| compound | space group | functional | remark | result | experiment |
|---|---|---|---|---|---|
| In3Ga4As7 | R3m | PET-OMat-S+D3(BJ) (machine-learned potential) | - | elastic modulus C44 25.12 GPa; Hill-averaged Poisson ratio 0.290; empirically predicted hardness HV 4.397 GPa; polycrystalline longitudinal sound velocity 4.280 km/s; isotropic aggregate VS 2.330 km/s; ΘD (elastic) 263.3 K | - |
| BiKSe2 | R3m, no. 160 | MACE-MPA-0+D3(BJ) (machine-learned potential) | - | elastic modulus C44 19.18 GPa; Hill-averaged Poisson ratio 0.299; polycrystalline longitudinal sound velocity 3.311 km/s; isotropic aggregate VS 1.774 km/s; ΘD (elastic) 189.6 K | - |
| Sr3NF3 | Pm-3m, no. 221 | optPBE-vdW | - | elastic modulus C44 32.20 GPa; Hill-averaged Poisson ratio 0.229; polycrystalline longitudinal sound velocity 5.346 km/s; isotropic aggregate VS 3.168 km/s; ΘD (elastic) 385.1 K | - |
| YPd2Al3 | P6/mmm | PET-OMAD-S (machine-learned potential) | - | elastic modulus C44 65.80 GPa; Hill-averaged Poisson ratio 0.258; polycrystalline longitudinal sound velocity 5.653 km/s; isotropic aggregate VS 3.229 km/s; ΘD (elastic) 413.9 K | - |
| Pd3Se2 | R32, no. 155 | MACE-MPA-0 (machine-learned potential) | - | elastic modulus C44 14.14 GPa; Hill-averaged Poisson ratio 0.367; polycrystalline longitudinal sound velocity 3.317 km/s; isotropic aggregate VS 1.520 km/s; ΘD (elastic) 189.7 K | - |
| Ga4InP4Sb | R3m, no. 160 | PET-OMAD-S (machine-learned potential) | - | elastic modulus C44 28.44 GPa; Hill-averaged Poisson ratio 0.298; empirically predicted hardness HV 4.711 GPa; polycrystalline longitudinal sound velocity 4.793 km/s; isotropic aggregate VS 2.570 km/s; ΘD (elastic) 302.8 K | - |
| HfZr2Al | P4/mmm | SevenNet-l3i5 (machine-learned potential) | - | elastic modulus C44 34.85 GPa; Hill-averaged Poisson ratio 0.371; polycrystalline longitudinal sound velocity 4.307 km/s; isotropic aggregate VS 1.953 km/s; ΘD (elastic) 238.0 K | - |
| AlGaIn4P6 | P3m1, no. 156 | GFN1-xTB (tight binding) | - | elastic modulus C44 22.39 GPa; Hill-averaged Poisson ratio 0.320; empirically predicted hardness HV 4.300 GPa; polycrystalline longitudinal sound velocity 5.088 km/s; isotropic aggregate VS 2.620 km/s; ΘD (elastic) 299.7 K | - |
| RbOsF6 | R-3m | HSE12 | - | elastic modulus C44 4.64 GPa; highest spin moment of any atom 1.748 μB; Hill-averaged Poisson ratio 0.303; polycrystalline longitudinal sound velocity 2.158 km/s; isotropic aggregate VS 1.147 km/s; ΘD (elastic) 146.8 K | - |
| Ga2CuAuO4 | P-6m2, no. 187 | MACE-MPA-0 (machine-learned potential) | - | elastic modulus C44 25.53 GPa; Hill-averaged Poisson ratio 0.339; polycrystalline longitudinal sound velocity 4.854 km/s; isotropic aggregate VS 2.395 km/s; ΘD (elastic) 348.9 K | - |
| TaW5Mo2 | I4/mmm | EAM (force field) | - | elastic modulus C44 137.0 GPa; Hill-averaged Poisson ratio 0.291; polycrystalline longitudinal sound velocity 5.242 km/s; isotropic aggregate VS 2.843 km/s; ΘD (elastic) 374.2 K | - |
| SnAlHf4C2 | P-6m2, no. 187 | PET-OMAD-S (machine-learned potential) | - | elastic modulus C44 89.03 GPa; Hill-averaged Poisson ratio 0.230; polycrystalline longitudinal sound velocity 4.721 km/s; isotropic aggregate VS 2.796 km/s; ΘD (elastic) 361.2 K | - |
| Ti4Hf2CN5 | P3m1, no. 156 | PET-MAD-S 1.6 (machine-learned potential) | - | elastic modulus C44 187.6 GPa; Hill-averaged Poisson ratio 0.233; polycrystalline longitudinal sound velocity 7.343 km/s; isotropic aggregate VS 4.330 km/s; ΘD (elastic) 654.6 K | - |
| Pb2SiGe2C | P3m1 | PET-MAD-S 1.6 (machine-learned potential) | - | elastic modulus C44 27.36 GPa; highest Gamma-point phonon wavenumber of the calculated cell 606.6 cm^-1; ΔH_mix relative to Pb2SiGe3 (P3m1) and Pb2SiC3 (P3m1) 60.30 meV per atom; Hill-averaged Poisson ratio 0.297; polycrystalline longitudinal sound velocity 3.850 km/s; isotropic aggregate VS 2.067 km/s | - |
| In2FeSi | P63/mmc, no. 194 | r2SCAN | doubtful: it relaxed to a cell whose proportions differ from the given one's by over 8% | elastic modulus C44 6.00 GPa; highest spin moment of any atom 2.386 μB | - |
| Ti2TaB6 | P6/mmm | MACE-MPA-0 (machine-learned potential) | - | elastic modulus C44 298.7 GPa; Hill-averaged Poisson ratio 0.148; polycrystalline longitudinal sound velocity 9.285 km/s; isotropic aggregate VS 5.966 km/s; ΘD (elastic) 943.5 K | - |
| CdScRbF6 | P312, no. 149 | PET-MAD-S 1.6 (machine-learned potential) | - | elastic modulus C44 13.97 GPa; Hill-averaged Poisson ratio 0.326; polycrystalline longitudinal sound velocity 3.681 km/s; isotropic aggregate VS 1.869 km/s; ΘD (elastic) 234.7 K | - |
| HfYSbO6 | P312, no. 149 | SevenNet-0+D3(BJ) (machine-learned potential) | - | elastic modulus C44 73.01 GPa; Hill-averaged Poisson ratio 0.305; polycrystalline longitudinal sound velocity 5.855 km/s; isotropic aggregate VS 3.102 km/s; ΘD (elastic) 435.5 K | - |
| InCuIrZr | F-43m, no. 216 | HSE06 | - | elastic modulus C44 74.39 GPa; Hill-averaged Poisson ratio 0.369; polycrystalline longitudinal sound velocity 4.482 km/s; isotropic aggregate VS 2.044 km/s; ΘD (elastic) 267.1 K | - |
| Mo2Si3C5 | R3m, no. 160 | SevenNet-l3i5 (machine-learned potential) | - | elastic modulus C44 42.02 GPa; Hill-averaged Poisson ratio 0.350; polycrystalline longitudinal sound velocity 8.135 km/s; isotropic aggregate VS 3.906 km/s; ΘD (elastic) 580.8 K | - |
| PtTiZr2 | P4/mmm, no. 123 | EAM (force field) | - | elastic modulus C44 65.21 GPa; Hill-averaged Poisson ratio 0.399; polycrystalline longitudinal sound velocity 4.281 km/s; isotropic aggregate VS 1.754 km/s; ΘD (elastic) 218.1 K | - |
| Sn2CaTe3 | P-3m1, no. 164 | MACE-MPA-0 (machine-learned potential) | - | elastic modulus C44 31.66 GPa; Hill-averaged Poisson ratio 0.263; polycrystalline longitudinal sound velocity 3.454 km/s; isotropic aggregate VS 1.960 km/s; ΘD (elastic) 201.7 K | - |
| BeMgSe2 | I-42d, no. 122 | PET-MAD-S 1.6+D3(BJ) (machine-learned potential) | - | elastic modulus C44 43.14 GPa; Hill-averaged Poisson ratio 0.291; polycrystalline longitudinal sound velocity 5.167 km/s; isotropic aggregate VS 2.807 km/s; ΘD (elastic) 338.1 K | - |
| Ga5P2As3 | I-4m2, no. 119 | PET-OMAD-S (machine-learned potential) | - | elastic modulus C44 52.74 GPa; Hill-averaged Poisson ratio 0.257; empirically predicted hardness HV 6.043 GPa; polycrystalline longitudinal sound velocity 5.009 km/s; isotropic aggregate VS 2.864 km/s; ΘD (elastic) 340.1 K | - |
| W2TaN3 | P31m, no. 157 | PET-OMAD-S (machine-learned potential) | - | elastic modulus C44 59.10 GPa; Hill-averaged Poisson ratio 0.389; polycrystalline longitudinal sound velocity 5.152 km/s; isotropic aggregate VS 2.198 km/s; ΘD (elastic) 323.5 K | - |
| NaBSiS4 | I-4, no. 82 | PET-OMAD-S (machine-learned potential) | - | elastic modulus C44 15.17 GPa; Hill-averaged Poisson ratio 0.333; polycrystalline longitudinal sound velocity 5.367 km/s; isotropic aggregate VS 2.684 km/s; ΘD (elastic) 330.4 K | - |
| Au2SrTe2 | P-3m1, no. 164 | rev-vdW-DF2 | - | elastic modulus C44 8.13 GPa; Hill-averaged Poisson ratio 0.327 | - |
| SrCaPt2Ga2 | P-3m1 | MACE-MPA-0 (machine-learned potential) | - | elastic modulus C44 26.60 GPa; Hill-averaged Poisson ratio 0.331; polycrystalline longitudinal sound velocity 3.323 km/s; isotropic aggregate VS 1.671 km/s; ΘD (elastic) 196.1 K | - |
| chalcopyrite GaCuSe2 | - | PBEsol | - | elastic modulus C44 42.09 GPa; Hill-averaged Poisson ratio 0.310; polycrystalline longitudinal sound velocity 4.459 km/s; isotropic aggregate VS 2.339 km/s; ΘD (elastic) 280.0 K | Debye temperature = 275 K (chalcopyrite) |
| Ga2Y2Se | R-3m, no. 166 | PET-OMat-S (machine-learned potential) | - | elastic modulus C44 55.48 GPa; Hill-averaged Poisson ratio 0.205; polycrystalline longitudinal sound velocity 4.762 km/s; isotropic aggregate VS 2.900 km/s; ΘD (elastic) 337.6 K | - |
| Ag2Zn2CaBa | P-3m1, no. 164 | PET-OMAD-S (machine-learned potential) | - | elastic modulus C44 13.61 GPa; Hill-averaged Poisson ratio 0.345; polycrystalline longitudinal sound velocity 3.165 km/s; isotropic aggregate VS 1.541 km/s; ΘD (elastic) 177.6 K | - |
| YTiAu2Ge2 | P3m1 | MACE-MPA-0 (machine-learned potential) | - | elastic modulus C44 50.08 GPa; Hill-averaged Poisson ratio 0.316; polycrystalline longitudinal sound velocity 3.849 km/s; isotropic aggregate VS 1.995 km/s; ΘD (elastic) 247.3 K | - |